Task: estimate the HISS+SOC result for tetragonal Sc2SiSe in P4/mmm, #123.
Answer: computed band gap Eg 0.00 eV

Task: estimate the B1WC result for orthorhombic Li2AgAuZrS4 in I222, #23.
Answer: computed band gap Eg 2.37 eV

Task: estimate the HSE06 result for trigonal CaHg2Sb2 in P-3m1, #164.
Answer: computed band gap Eg 0.00 eV

Q: What does r2SCANh give for Ba3SSe2 in C2/c?
A: The computed band gap Eg is 2.89 eV.